Computed values

Calculations on CaCu2O4 (space group Pmna) with DFT-HSE06 yield a lattice constant a of 5.252 Å, a lattice constant b of 3.992 Å and a lattice constant c of 8.212 Å.

With DFT-PBEsol, we obtain for Sc2Hf2N3 (space group C2/m) a density of states within about 0.2 eV of the Fermi level of 0.295 states/eV per atom, a shear modulus (Hill average) of 133.1 GPa, a Young's modulus (Hill average) of 324.1 GPa, a Poisson's ratio (Hill average) of 0.217, a longitudinal speed of sound in a polycrystal of 6.420 km/s and a transverse speed of sound in a polycrystal of 3.859 km/s.

Calculations on Mg₃Hf₂ZrNi₃ (space group Amm2, no. 38) with DFT-HSE06 yield a formation energy of -0.16 eV per atom.

With DFT-r2SCAN, we obtain for the (010) surface plane of NiSbAs (space group Pmn2₁, no. 31) (9.8 Å film) a surface energy of 1.06 J/m².

Calculations on the (001) surface plane of Rb₂CdF₄ (space group I4/mmm, no. 139) (6.9 Å film) with r²SCAN+rVV10 yield an electron affinity of 1.23 eV.

Calculations on Sc2SbTe (space group R-3m) with DFT (LDA) yield a density of states within about 0.4 eV of the Fermi level of 0.550 states/eV per atom.

With DFT-PBEsol, we obtain for Pb₂SnSTe₂ (space group P3̄m1, no. 164) a volume of 29.9 Å³ per atom.

With DFT-r2SCAN, we obtain for the (10-10) surface of Sc3AgAl3Ge2 (space group P-62m) (11.7 Å film) a work function of 3.32 eV.

Calculations on the (101) surface plane of Ca₂Rh (space group I4/mcm, no. 140) (9.2 Å film) with r²SCAN+SOC yield a theoretical band gap of 0.00 eV.

Calculations on the (100) surface plane of KSrBr₃ (space group Cmcm, no. 63) (8.8 Å film) with DFT-PBEsol yield a theoretical band gap of 3.61 eV.

With DFT-r2SCAN, we obtain for the (100) surface plane of Yb₃Co (space group Pnma, no. 62) (14.3 Å film) a mean distance to the nearest neighbour of 2.741 Å, a distance between the film's outermost nuclei of 13.51 Å and a shortest distance between two atoms of 2.598 Å.

With DFT-r2SCAN, we obtain for the (010) surface plane of AgSn₅ (space group Cmmm, no. 65) (7.3 Å film) a surface energy of 0.27 J/m².

Calculations on PdCd3 (space group P63/mmc) with DFT-PBEsol yield a theoretical band gap of 0.00 eV.

Calculations on a two-dimensional structure of Cr₂PdTe₆ (space group P3̄1m, no. 162) (2 layers) with DFT (LDA) yield a work function of 5.14 eV.

Calculations on a neutral vanadium antisite on the Pt site (site 5 of 5) in VMoPt₁₄ (space group P4/mmm, no. 123) (32-atom cell) with DFT-r2SCAN yield a density of states within about 0.4 eV of the Fermi level of 0.895 states/eV per atom, a spin polarisation near the Fermi level of 19.57 %, a net spin moment of the cell of 3.571 μB and a largest spin moment on one atom of 1.579 μB.

Calculations on stannite Cu₂ZnSiTe₄ (space group I4̄2m, no. 121) with HISS yield a theoretical widest gap near the Fermi level of 1.463 eV and a theoretical gap between filled and empty levels of 1.463 eV. Experimentally, it has a band gap of 1.47 eV (tetragonal).

Calculations on the (110) surface plane of CoPt₂Pd₂ (space group I4/mmm, no. 139) (7.6 Å film) with DFT-PBEsol yield a magnetic moment of 0.62 μB per atom.

With PBEsol+D3(BJ), we obtain for the (101̄0) surface plane of Cs₃ClBr₂ (space group P3̄m1, no. 164) (17.4 Å film) an ionization energy of 4.43 eV.

With r²SCAN+SOC, we obtain for the (010) surface plane of Pd₈AgZn₂ (space group Immm, no. 71) (10.3 Å film) a theoretical band gap of 0.00 eV.

Calculations on the (010) surface plane of Ag₅Cu₄ (space group Fmmm, no. 69) (8.1 Å film) with DFT-HSE06 yield a work function of 4.15 eV.

With HSE12, we obtain for a neutral Ca vacancy defect in CaAg₂ (space group Imma, no. 74) (24-atom cell) a density of states within about 0.4 eV of the Fermi level of 0.301 states/eV per atom.

Calculations on Se substituting for O (6-fold site) in SrCu2O3 (space group Cmmm) (1 in 18) with DFT-r2SCAN yield a density of states within about 0.4 eV of the Fermi level of 0.301 states/eV per atom.

Calculations on Ag substituting for Ru (next to 8 Al, 2 Co, 1 Ni and 3 Ru) in Ru3CoNi2Al6 (space group Amm2) (1 in 6) with WC (remark: doubtful: it includes the strain energy of another functional's geometry) yield a substitution energy of 1.25 eV.

With DFT-HSE06, we obtain for the (100) surface plane of ScAgSe₂ (space group P2₁2₁2₁, no. 19) (6.0 Å film) a theoretical smallest direct gap of 2.095 eV.